With RPBE//rev-vdW-DF2, we obtain for the reaction Al(CH3)Cl* → Al(CH3)* + Cl* on Rh(211) a transition-state energy relative to the adsorbed reactant of 0.16 eV.

Calculations on the elementary step cyclo[CH2CH2CH2CH2CH]* → cyclo[CH2CH2CH2CHCH]* + H* on the Ru(10-11) surface with RPBE//rev-vdW-DF2 yield a transition-state energy relative to the adsorbed reactant of 0.11 eV.

Calculations on the reaction SiI2N(C(CH3)(NCH3))(CH3)* → Me-amd* + SiI2* on Si-terminated NiSi2(111) (Me-amd: N,N'-dimethylacetamidinate) with r²SCAN+rVV10//rev-vdW-DF2 (remark: the same calculation in rev-vdW-DF2 missed its lab check; a reactant or product has no intact minimum) yield a transition-state energy relative to the adsorbed reactant of 0.78 eV.

Calculations on the reaction SiCl2(CH3)2* → SiCl2CH3* + CH3* on Ir(111) with rev-vdW-DF2 (remark: this method missed its lab check; a lower path, on which other bonds change too, may exist; further bonds break past the saddle) yield a transition-state energy relative to the adsorbed reactant of 1.12 eV and an apparent activation barrier, referenced to the gas-phase reactant of 0.54 eV.